Within r²SCAN+D3(BJ), geikielite (MgTiO3) is found to have a calculated smallest direct gap of 4.096 eV. Experiment gives it a band gap of 3.7 eV (298 K). ordered Sn0.25Si0.75O2 (space group Fmm2) (under 4 GPa pressure) was studied in GGA-PBE, where its d_max from O to its first coordination shell equals 1.634 Å and its volumetric strain equals -4.300 %. Within GGA-PBEsol, Co3RuGeSi3 (space group R3) is found to have a D(E) averaged from about 0.2 eV below to about 0.2 eV above E_F of 0.598 states/eV per atom, a spin polarisation near the Fermi level of -47.24 % and a max. atomic spin moment m_s of 0.291 μ_B. Within MACE-MPA-0 (machine-learned potential), Cs2La2Sb2O (space group Imm2) is found to have a V/N of 34.5 Å³ per atom.